First-principles data

compound & case & functional & Ru-N distance (bond that the reaction breaks) [Å] & Ru-N Mayer bond order (bond that the reaction breaks) & Al-C distance (bond that the reaction breaks) [Å] & Al-C Mayer bond order (bond that the reaction breaks) & Ru-C distance (bond that the reaction forms) [Å] & Ru-C Mayer bond order (bond that the reaction forms) \\
\hline
transition state of the gas-phase ligand exchange Ru(Me-amd)2(CO)2 + Al(CH3)3 → Ru(Me-amd)(CH3)(CO)2 + Al(Me-amd)(CH3)2 & singlet path, step 2 of 2; Me-amd: N,N'-dimethylacetamidinate & ωB97X-D3(BJ) & 2.20 & 0.27 & 2.46 & 0.24 & 2.10 & 0.92 \\